| Formula | Symmetry | Case | Method | Remark | Result |
|---|---|---|---|---|---|
| C3 Ta2 V1(010) | No. 71 | t_film = 6.5 Å | PBEsol | - | N(E) within ~0.2 eV of E_F 0.472 states/eV per atom |
| Ag1 Ge1 Sc1(10-10) | No. 189 | t_film = 9.8 Å | PBE | - | N(E) within ~0.2 eV of E_F 0.586 states/eV per atom |
| Co1 Cr1 Fe1 Si1(110) | No. 216 | t_film = 8.0 Å | PBE | doubtful | N(E) within ~0.2 eV of E_F 0.984 states/eV per atom; spin polarization near E_F 1.86 %; highest spin moment of any atom 2.432 μB |
| ordered PtGe0.5Si0.5 | - | (100) surface slab, thickness ≈ 7 Å, indexed as {110} in the underlying tetragonal cell, Zr substituted for the outermost Ge | PBEsol+SOC | - | N(E) within ~0.2 eV of E_F 0.424 states/eV per atom |
| Mo1 N2 Ti1(11-20) | No. 187 | t_film = 5.7 Å | LDA | - | N(E) within ~0.2 eV of E_F 0.733 states/eV per atom |
| alpha-zirconium | No. 194 | - | r2SCAN | - | N(E) within ~0.2 eV of E_F 0.829 states/eV per atom; ⟨v_F⟩ 3.419 10⁵ m/s |
| AlPb | C2/m | - | PBEsol | - | N(E) within ~0.2 eV of E_F 0.437 states/eV per atom; ⟨v_F⟩ 11.25 10⁵ m/s |
| ordered TiGe0.5Si1.5(001) | No. 13 | t_film = 6.4 Å | PBEsol | - | N(E) within ~0.2 eV of E_F 0.838 states/eV per atom |
| Co2 Fe2 Ni1 Pt1(110) | No. 123 | t_film = 6.1 Å | PBE | - | N(E) within ~0.2 eV of E_F 0.919 states/eV per atom; highest spin moment of any atom 2.980 μB |
| Fe2PtPd | Pmmm | (110) surface, 4.3 Å film | LDA | - | N(E) within ~0.2 eV of E_F 0.924 states/eV per atom; spin polarization near E_F -64.04 %; highest spin moment of any atom 3.025 μB |
| Sn | P63/mmc | - | PBE | doubtful | N(E) within ~0.2 eV of E_F 0.052 states/eV per atom |
| Cu3 Ni2(001) | No. 12 | t_film = 3.9 Å | r2SCAN | - | N(E) within ~0.2 eV of E_F 1.723 states/eV per atom |
| Al4 Ti1(001) | No. 12 | t_film = 10.2 Å | PBEsol | - | N(E) within ~0.2 eV of E_F 0.645 states/eV per atom |
| AgInSTe | R3m | (11-20) surface, 5.9 Å film | PBE | - | N(E) within ~0.2 eV of E_F 0.607 states/eV per atom |
| Cu1 Ir1(11-20) | No. 187 | t_film = 5.3 Å | PBEsol | - | N(E) within ~0.2 eV of E_F 1.000 states/eV per atom |
| Al1 N4 Ti3 | No. 156 | - | rev-vdW-DF2 | - | N(E) within ~0.2 eV of E_F 0.603 states/eV per atom |